At the r²SCAN level, ordered V5Ge1.5Si1.5 in Fmm2, orthorhombic shows a mean specific surface energy of the Wulff polyhedron of 2.28 J/m², a largest {hkl} Wulff area fraction of 30 %, a degree of flatness of the equilibrium particle shape of 1.125, a Wulff shape elongation of 1, a Wadell sphericity of the Wulff polyhedron of 0.97 and a 5 nm particle formation energy of -0.304 eV/atom.
According to r²SCAN, the (100) surface of GdVO4 in I41/amd has a ΔE_ads of undissociated H2 at the r²SCAN level of -0.14 eV.
At the r2SCAN+rVV10 level, B2 RuGa in Pm-3m shows a ρ of 10.61 g/cm^3, an energy relative to the most stable decomposition products of 4 meV per atom, an atomization energy per atom of 5.20 eV/atom and a density of states at the Fermi energy of 0.86 per eV per atom.
According to r2SCAN+rVV10, Lu2MgSe4 in Fd-3m, cubic has a volume per atom of 26 Å³/atom.